{"compound": "orthorhombic intermetallic Mg8RuIr2", "space_group": "Immm, #71", "method": "r2SCAN", "Fermi-level density of states [per eV per atom]": 0.35}